1. ZB GaN containing 8.33% strontium and 8.33% germanium (cation basis), stress-free, one quasi-random Ga40Sr4Ge4N48 cell: PBEsol (remark: the same calculation in HSE06 missed its lab check) calculated E$_{gap}$ (counting any defect levels) 0.89 eV
2. polar orthorhombic (Pca21) Hf$_{0.5}$Zr$_{0.5}$O$_2$ with Zn on 3.12% of the cation sites and compensating vacancies on 1.56% of the O sites, (111) film at +2% biaxial strain, one quasi-random Zr16Hf15ZnO63 cell, uniform polarization reversal through the tetragonal structure: HSE06 on r2SCAN+rVV10 geometries (remark: the tetragonal structure is distorted) calculated E$_{gap}$ (at the transition state) 5.51 eV
3. polar orthorhombic (Pca21) HfO2 with Y on 12.5% of the cation sites and compensating vacancies on 3.12% of the O sites, (111) film at +2% biaxial strain, one quasi-random Hf28Y4O62 cell, uniform polarization reversal with the polar and spacer layers swapping roles: HSE06 on r2SCAN+rVV10 geometries calculated E$_{gap}$ (at the transition state) 5.25 eV
4. antipolar orthorhombic Pbca Hf$_{0.5}$Zr$_{0.5}$O$_2$ with a beryllium cation fraction of 3.12% and a compensating oxygen-vacancy concentration of 1.56% of O sites, clamped to the polar phase's (001) plane at -2% biaxial strain, in its own lowest orientation, one quasi-random Zr16Hf15BeO63 cell: LDA (remark: not checked against measurements) calculated E$_{gap}$ (counting any defect levels) 3.86 eV
5. AlN in the flat-layer P6_3/mmc-type hexagonal structure (planarity imposed), with Mg on 8.33% and Hf on 8.33% of cation sites, clamped to the wurtzite phase's (0001) plane at -3% biaxial strain, one quasi-random Al40Mg4Hf4N48 cell: LDA (remark: the same calculation in HSE06 missed its lab check) calculated E$_{gap}$ (counting any defect levels) 1.91 eV
6. rock-salt MgO with 2 Sc and 2 Li on Mg sites in a 16-formula-unit supercell, lowest arrangement found, stress-free, space group C2/m: HSE06 on r2SCAN+rVV10 geometries (remark: not checked against measurements) calculated E$_{gap}$ 6.44 eV
7. ZrO$_2$ (polar orthorhombic, No. 29) doped with Sc and Mo on 12.5% and 6.25% of the cation sites respectively, stress-free, one quasi-random Zr26Sc4Mo2O64 cell: LDA (remark: not checked against measurements) calculated E$_{gap}$ (counting any defect levels) 1.78 eV
8. cation-deficient wurtzite ZnO with 4.17% of cation sites vacant to compensate Sc on 8.33% of cation sites, stress-free, one quasi-random Zn42Sc4O48 cell, lowest unconstrained path found for polarization reversal in 48 formula units: HSE06 on r2SCAN+rVV10 geometries calculated E$_{gap}$ (at the transition state) 2.85 eV
9. HfSe$_2$-supported HfSSe layer (S-Hf-Se upward) in AbC BaC registry, sites lettered from the bottom, anions in capitals, strained to a common lattice: HSE06 on r2SCAN+rVV10 geometries (remark: not checked against measurements) calculated E$_{gap}$ 1.16 eV
10. polar orthorhombic (Pca21) Hf$_{0.5}$Zr$_{0.5}$O$_2$ with Ba on 3.12% of the cation sites and compensating vacancies on 1.56% of the O sites, (111) film at +2% biaxial strain, one quasi-random Zr16Hf15BaO63 cell, uniform polarization reversal with oxygen crossing the cation planes, through Pbcm: HSE06 on r2SCAN+rVV10 geometries calculated E$_{gap}$ (at the transition state) 5.09 eV
11. ZnO in the flat-layer P6_3/mmc-type hexagonal structure (planarity imposed), with Li on 4.17% and B on 4.17% of cation sites, stress-free, one quasi-random Zn44Li2B2O48 cell: r2SCAN (remark: the same calculation in HSE06 missed its lab check) calculated E$_{gap}$ (counting any defect levels) 1.47 eV
12. monoclinic P21/c Hf$_{0.5}$Zr$_{0.5}$O$_2$ co-doped with Ba (3.12%) and W (3.12%) on the cation sublattice, stress-free, one quasi-random Hf15Zr15BaWO64 cell: r2SCAN+rVV10 (remark: not checked against measurements) calculated E$_{gap}$ (counting any defect levels) 2.41 eV